DFT results

With r2SCAN, we obtain for orthorhombic Cu<sub>2</sub>MgSiSeS<sub>3</sub> (Pmn2<sub>1</sub>) a net moment of 0.00 μB per atom.
With r2SCAN+rVV10, we obtain for monoclinic NaSbI<sub>4</sub> (C2/m) a volume of 38.7 Å³ per atom.
Calculations on orthorhombic Mg<sub>2</sub>ZnTe<sub>3</sub> (Cmc2<sub>1</sub>) with r2SCAN+rVV10 yield a shear modulus of 15 GPa and a Young's modulus of 41 GPa.
With r2SCAN+rVV10, we obtain for orthorhombic BaCaMgAs<sub>2</sub> (Cmc2<sub>1</sub>) a shear modulus of 30 GPa and a Young's modulus of 75 GPa.